DFT results

| Crystal | Space group | Case | Method | Remark | Result | measured |
|---|---|---|---|---|---|---|
| trigonal WVS2Te2 | P3m1, trigonal | under biaxial strain of +3% in the (0001) plane | PBE+D3(BJ) | - | density of states at the Fermi level 0.376 states/eV per atom; spin polarisation near the Fermi level -67.25 %; largest spin moment on one atom 0.664 μB; energy relative to the unstrained cell 20.84 meV/atom; mean in-plane stress, positive in tension 5.412 GPa | - |
| CaCu5-type GdCu5 | - | under biaxial strain of -1% in the (0001) plane | GGA-PBEsol | - | density of states at the Fermi level 0.580 states/eV per atom; spin polarisation near the Fermi level 7.12 %; mean in-plane stress, positive in tension -1.877 GPa | - |
| hexagonal Ti3Co3Ge2Si | P-6, hexagonal | - | GGA-PBE | - | density of states at the Fermi level 0.817 states/eV per atom | - |
| orthorhombic Mg-La-Ag compound Mg6LaAg | Amm2, orthorhombic | P = 1.5 GPa | r²SCAN | doubtful | density of states at the Fermi level 0.346 states/eV per atom | - |
| orthorhombic Au2BrI | Amm2, orthorhombic | - | PBE+D3 | - | density of states at the Fermi level 0.086 states/eV per atom | - |
| tetragonal lead ruthenium niobium oxide (PbRu2NbO6) | P4/mmm, tetragonal | - | r²SCAN | - | density of states at the Fermi level 0.542 states/eV per atom; spin polarisation near the Fermi level -90.93 %; largest spin moment on one atom 0.862 μB | - |
| VW | Cmmm | -2% biaxial strain in the (001) plane | revPBE | - | density of states at the Fermi level 0.928 states/eV per atom; mean Fermi velocity 4.890 10⁵ m/s; energy relative to the unstrained cell 13.49 meV/atom; mean in-plane stress, positive in tension -7.618 GPa | - |
| SnGe | F-43m | - | GGA-PBE | - | density of states at the Fermi level 0.051 states/eV per atom | - |
| tetragonal gold bismuth oxide (AuBiO2) | P4mm, tetragonal | - | GGA-PBE | - | density of states at the Fermi level 0.124 states/eV per atom | - |
| Mn4N | Pm-3m | +1.2% biaxial strain in the (111) plane | GGA-PBEsol | - | density of states at the Fermi level 1.076 states/eV per atom; spin polarisation near the Fermi level 61.83 %; largest spin moment on one atom 3.048 μB; energy relative to the unstrained cell 4.404 meV/atom; mean in-plane stress, positive in tension 5.543 GPa | unstrained Mn4N (perovskite type, Pm-3m): ordered moment = 0.9 μB (for Mn, Mn(f) site, antiparallel to Mn(e)) |
| orthorhombic gold lead tin phosphide (Au4PbSnP4) | Amm2, orthorhombic | - | GGA-PBE | - | density of states at the Fermi level 0.345 states/eV per atom | - |
| hexagonal iron telluride (FeTe2) | P63/mmc, hexagonal | - | DFT-LDA | - | density of states at the Fermi level 0.576 states/eV per atom; spin polarisation near the Fermi level -1.76 %; largest spin moment on one atom 2.112 μB; energy relative to the Pnnm structure 176.8 meV/atom | - |
| cubic palladium nickel silicide (PdNiSi) | F-43m, cubic | - | DFT-LDA | doubtful | density of states at the Fermi level 0.556 states/eV per atom | - |
| monoclinic hafnium titanium nickel silicide (HfTi2NiSi4) | Pm, monoclinic | - | r²SCAN | - | density of states at the Fermi level 0.528 states/eV per atom | - |
| AlVRe2 | F-43m | - | GGA-PBE | - | density of states at the Fermi level 0.926 states/eV per atom; mean Fermi velocity 3.767 10⁵ m/s | - |
| indium phosphide (InP) | - | nanosheet | WC | doubtful | density of states at the Fermi level 0.182 states/eV per atom | - |
| hexagonal tungsten rhenium telluride (WReTe4) | P-6m2, hexagonal | P = 3 GPa | GGA-PBE | doubtful: the k-mesh, or the interpolation on it, may be too coarse | density of states at the Fermi level 0.697 states/eV per atom | - |
| trigonal iridium thallium germanide (Ir2TlGe2) | P-3m1, trigonal | using the Ir2TlSi2 cell parameters | GGA-PBEsol | - | density of states at the Fermi level 0.233 states/eV per atom | - |
| cubic Ta-Mo-Ga compound Ta2MoGa | Fm-3m, cubic | using the Ta2MoHg cell parameters | r2SCAN+SOC | - | density of states at the Fermi level 1.080 states/eV per atom | - |
| orthorhombic Co-Pt-Pd-Zn compound CoPtPdZn | Pmm2, orthorhombic | - | GGA-PBE | - | density of states at the Fermi level 0.865 states/eV per atom; mean Fermi velocity 2.789 10⁵ m/s; spin polarisation near the Fermi level -70.44 %; largest spin moment on one atom 1.984 μB | - |
| orthorhombic bismuth niobium selenide (BiNbSe4) | Cmmm, orthorhombic | - | GGA-PBE | - | density of states at the Fermi level 0.248 states/eV per atom | - |
| theta-TaN | - | - | WC | - | density of states at the Fermi level 0.034 states/eV per atom | - |
| β-WC | - | - | DFT-LDA | - | density of states at the Fermi level 0.546 states/eV per atom; energy relative to the WC type structure 458.2 meV/atom | - |
| thallium phosphide (TlP) | - | nanosheet | GGA-PBEsol | - | density of states at the Fermi level 0.431 states/eV per atom | - |
| orthorhombic Cu-Co-Sn compound Cu5CoSn2 | Pmm2, orthorhombic | P = 5 GPa | r²SCAN | - | density of states at the Fermi level 0.454 states/eV per atom | - |
| 1T-TiSSe | P3m1 | - | revPBE | - | density of states at the Fermi level 0.202 states/eV per atom; mean Fermi velocity 2.926 10⁵ m/s | - |
| tetragonal In2SbBi | P4mm, tetragonal | P = 6 GPa | revPBE | - | density of states at the Fermi level 0.381 states/eV per atom | - |
| trigonal tantalum niobium carbide (Ta2NbC3) | P-3m1, trigonal | - | DFT-LDA | doubtful | density of states at the Fermi level 0.299 states/eV per atom | - |
| Nb | Im-3m | - | revTPSS | - | density of states at the Fermi level 1.518 states/eV per atom; mean Fermi velocity 5.845 10⁵ m/s | - |
| tetragonal CeB5C | P4mm, tetragonal | - | GGA-PBE | - | density of states at the Fermi level 0.688 states/eV per atom; spin polarisation near the Fermi level 11.81 %; largest spin moment on one atom 0.209 μB | - |
| tetragonal Na-Eu-Zn compound NaEuZn2 | P4/mmm, tetragonal | - | GGA-PBE | not the ground state | density of states at the Fermi level 0.883 states/eV per atom; largest spin moment on one atom 6.576 μB | - |
| AlBP2 | Cm | - | GGA-PBEsol | - | density of states at the Fermi level 0.177 states/eV per atom | - |